First-principles data

Pd3RuSi8 (Pm-3m) by SevenNet-0 (machine-learned potential) -> shear modulus (Hill average) 10.34 GPa, Young's modulus (Hill average) 30.22 GPa, elastic constant C11 150.6 GPa, elastic constant C12 118.0 GPa, elastic constant C44 7.57 GPa, Poisson's ratio (Hill average) 0.461
In3AlP3Bi (Cm, no. 8) by PBEsol -> shear modulus (Hill average) 23.80 GPa, Young's modulus (Hill average) 62.89 GPa, Poisson's ratio (Hill average) 0.321, longitudinal speed of sound in a polycrystal 4.148 km/s, transverse speed of sound in a polycrystal 2.128 km/s, elastic Debye temperature 237.7 K
Sn4S7Se (R3m) by PET-OMat-S (machine-learned potential) -> shear modulus (Hill average) 25.38 GPa, Young's modulus (Hill average) 62.04 GPa, elastic constant C11 74.92 GPa, elastic constant C12 19.29 GPa, elastic constant C13 15.60 GPa, elastic constant C33 84.58 GPa
Nb-V-W-Al compound Nb4V3WAl4 (P2/m, no. 10) by MACE-MPA-0 (machine-learned potential) -> shear modulus (Hill average) 71.21 GPa, Young's modulus (Hill average) 182.7 GPa, highest zone-centre vibration of the computed cell 450.9 cm⁻¹, energy of mixing from NbVAl and NbWAl in the Imma structure 1.347 meV/atom, Poisson's ratio (Hill average) 0.283, longitudinal speed of sound in a polycrystal 5.782 km/s
AlCu3 (Pmmm) by PET-OMAD-S (machine-learned potential) -> shear modulus (Hill average) 53.71 GPa, Young's modulus (Hill average) 142.1 GPa, Poisson's ratio (Hill average) 0.323, longitudinal speed of sound in a polycrystal 5.236 km/s, transverse speed of sound in a polycrystal 2.678 km/s, elastic Debye temperature 389.4 K; vs measured: AlCu3 (bcc, Im-3m): Young's modulus = 81.4 GPa (polycrystal, 873 K)
Mn2FeOsSi8 (I4/mmm) by PET-OMat-S (machine-learned potential) -> shear modulus (Hill average) 96.59 GPa, Young's modulus (Hill average) 242.6 GPa, highest zone-centre vibration of the computed cell 513.8 cm⁻¹, Poisson's ratio (Hill average) 0.256, longitudinal speed of sound in a polycrystal 7.019 km/s, transverse speed of sound in a polycrystal 4.022 km/s
copper zinc arsenide CuZnAs (P63mc, no. 186) by HSE06 -> shear modulus (Hill average) 31.52 GPa, Young's modulus (Hill average) 82.91 GPa, elastic constant C11 155.8 GPa, elastic constant C12 77.89 GPa, elastic constant C13 33.76 GPa, elastic constant C33 102.4 GPa
Li5PS (P4/mmm, no. 123) by SevenNet-l3i5 (machine-learned potential) -> shear modulus (Hill average) 35.10 GPa, Young's modulus (Hill average) 85.58 GPa, elastic constant C11 112.8 GPa, elastic constant C12 11.24 GPa, elastic constant C13 33.55 GPa, elastic constant C33 76.22 GPa